Simulation summary

| crystal | symmetry | method | theoretical band gap Eg [eV] |
|---|---|---|---|
| Zr3S2Te2Se2 | P1 | HSE06+D3(BJ) | 0.6 |